Simulation summary

We ran r2SCAN on GePtO4 (I4_1md) and found that its mean atomic volume is 10.1 Å³ per atom. We ran optB86b-vdW+SOC on RuCuAl (P4/nmm) (on the lattice of FeCuAl) and found that its density of states N(E) averaged over approximately E_F ± 0.2 eV is 0.752 states/eV per atom. When GaY2Si2 (P4/mbm) is calculated with HSE06, the arithmetic mean of the Voigt and Reuss shear moduli is 54.24 GPa, the modulus of elasticity (Hill average) is 131.5 GPa, the elastic constant C11 is 107.0 GPa, the elastic constant C12 is 47.77 GPa, the elastic constant C13 is 56.07 GPa and the elastic constant C33 is 172.4 GPa. When Al2Ga2N3As (Cm) is calculated with PBEsol, the computed energy band gap is 0.00 eV. We ran r2SCAN+SOC on CuIrMg4 (I422) (P = 5 GPa) and found that its density of states N(E) averaged over approximately E_F ± 0.2 eV is 0.199 states/eV per atom. We ran SevenNet-0 (machine-learned potential) on CdCaAsH (P6_3mc) and found that its elastic constant C44 is 21.13 GPa, its Poisson's ratio ν_H in the Hill approximation is 0.290, its polycrystalline longitudinal sound velocity is 3.882 km/s, its polycrystalline transverse sound velocity is 2.111 km/s and its Debye characteristic temperature from elastic data is 256.3 K. When OsSrRb2O6 (Fm-3m) (with the lattice vectors of K2SrOsO6) is calculated with PBEsol, the average distance from each atom to its closest neighbor is 2.150 angstrom and the average of the 12 shortest interatomic distances from the Rb site is 3.038 angstrom. When SnAuBa (P-6m2) is calculated with PBEsol, the lowest zone-centre optic mode frequency (negative when imaginary) is 73.02 cm^-1. When ThSrF6 (R-3) is calculated with PBEsol, the elastic constant C33 is 52.47 GPa, the elastic constant C44 is 40.01 GPa, the Poisson's ratio ν_H in the Hill approximation is 0.340, the polycrystalline longitudinal sound velocity is 4.341 km/s, the polycrystalline transverse sound velocity is 2.140 km/s and the Debye characteristic temperature from elastic data is 245.2 K. When ZrSi2CGe2 (Imm2) (+3% biaxial strain parallel to (100)) is calculated with r2SCAN (remark: without LO-TO splitting), the highest phonon wavenumber at q = 0 (without LO–TO splitting) is 800 cm^-1. We ran PBEsol on K2CO3 (salt of tartar) (P6_3/mcm) and found that its lowest zone-centre optic mode frequency (negative when imaginary) is 59.99 cm^-1. We ran MACE-MPA-0 (machine-learned potential) on AlGaN2 (R-3m) ([0001]–[1-100] shear strain: +4.5%) and found that its elastic strain energy is 5.949 meV/atom and its σ_shear is 4.697 GPa.